Crystal, Symmetry, System, Functional, r2SCAN phonon-limited temperature coefficient of resistivity α at room temperature with any correction for spin-orbit coupling [% per K]
BaPt3Zn2, No. 191, spin-orbit: if heavy, "Ziman's formula (on r2SCAN's electron-phonon coupling, with PBEsol's spin-orbit correction)", 0.346
TaMoB2, Amm2, spin-orbit: if heavy, "Ziman's formula (on r2SCAN's electron-phonon coupling, with PBEsol's spin-orbit correction)", 0.430
CsHf3SnBi4, P6/mmm, spin-orbit: if heavy, "Ziman's formula (on r2SCAN's electron-phonon coupling, with PBEsol's spin-orbit correction)", 0.340
IrSi2, No. 225, -, "Ziman's formula (on r2SCAN's electron-phonon coupling, with PBEsol's spin-orbit correction)", 0.376